First-principles data

| Crystal | Space group | Case | Method | Result |
|---|---|---|---|---|
| Ga₃OBr₅ | P1̄ | - | r2SCAN+rVV10 | formation enthalpy -1.06 eV/atom |
| NaSc2ZrO2N2 | R-3m | - | r2SCAN+rVV10 | mass per unit volume 4.72 g cm⁻³; ΔE vs. competing phases 16 meV atom⁻¹; atomisation energy per atom 6.51 eV/atom; D(E_F) 0.12 per eV per atom |
| Mo₅GeB₂ | I4/mcm | - | DFT (r2SCAN) | r2SCAN logarithmically averaged phonon energy ħω_log 20.6 meV; London magnetic penetration depth of the defect-free crystal 55 nm; r2SCAN superconducting coherence length in the clean limit 39 nm; r2SCAN superconducting gap anisotropy on the Fermi surface 33 %; λ⟨ω²⟩ (r2SCAN) 534 meV² |
| ZnCdSb₃As | P4₁ | - | DFT (r2SCAN) | volume per atom 31.2 Å³/atom |
| Cu₂LaBS₄ | P3₁21 | (101̄4) surface plane | DFT (r2SCAN) | surface energy 0.65 J m⁻² |
| SrLaC4 | I41/amd | - | revTPSS | volume per atom 17.6 Å³/atom |
| Rh₃B₂ | R3̄c | - | DFT (r2SCAN) | bulk modulus 237 GPa |
| BaCdTe2 | Pnma | - | r2SCAN+rVV10 | formation enthalpy -1.28 eV/atom |
| Ta₄Ge₃As₅ | P4̄2m | - | DFT-PBEsol | formation enthalpy -0.39 eV/atom |
| InSb₃S₆ | C2/m | - | hybrid DFT (HSE06) | calculated lowest direct bandgap 1.03 eV; calculated band gap including spin-orbit coupling 0.96 eV |
| ThLa₃Si₈ | P6/mmm | - | phonons alone in r2SCAN, at 300 K | mean free path of conduction electrons at 300 K with the r2SCAN meta-GGA 3.6 nm |
| AlZn₂Cu₇ | Cmmm | spin-orbit: if heavy | DFT (r2SCAN) | ρ(300 K) for 8 nm × 8 nm wire (r2SCAN, SOC-corrected where applicable) 12.2 μΩ·cm |